Calculated properties

Formula; Symmetry; System; Theory; Remark; Energy of substitution [eV]
corundum-type Ti2O3; R-3c; Re substituting for Ti, 1 in 16; MS0; doubtful: it includes the strain energy of another functional's geometry; 6.02
In2Ga4PAs5; Cm; Pb substituting for In (next to 2 As and 2 P), 1 in 6; DFT-r2SCAN; -; 1.61
Y2Sc3In3N8; C2/m; P substitutional on N (site 3 of 5), sublattice concentration 1/16; MACE-MPA-0 (machine-learned potential); -; 1.87
ordered Sn0.1Si0.9; I-4; Al substitutional on Sn, sublattice concentration 1/4; MACE-MPA-0 (machine-learned potential); -; 0.02
BeP2 (beryllium diphosphide); C2/c; Li substitutional on P (site 4 of 5), sublattice concentration 1/32; DFT-PBEsol; -; 1.89
La8As3P3N; R-3m; O substituting for P, 1 in 6; DFT (LDA); doubtful: it includes the strain energy of another functional's geometry; -2.16
Bi4As2S3; P-3m1; Ge substitutional on As, sublattice concentration 1/8; PET-MAD-S 1.6+D3(BJ) (machine-learned potential); -; 1.07
Mn3Ge; Pm-3m; Au substituting for Ge, 1 in 8; DFT (LDA); doubtful: it includes the strain energy of another functional's geometry; 1.16
Nb3WAl2C2; P3m1; P substituting for C (next to 6 Nb), 1 in 8; r²SCAN+SOC; doubtful: it includes the strain energy of another functional's geometry; 1.79
NiTa2O6 (nickel tantalate); P4_2/mnm; In substitutional on Ta, sublattice concentration 1/8; DFT (LDA); doubtful: it includes the strain energy of another functional's geometry; 6.54
MoN; P63/mmc; As substituting for Mo (site 1 of 2), 1 in 16; DFT-PBEsol; -; 3.47
ZrTi2Al5; I4/mmm; Sn substitutional on Al (next to 8 Al and 4 Zr), sublattice concentration 1/25; MACE-MPA-0 (machine-learned potential); -; 1.01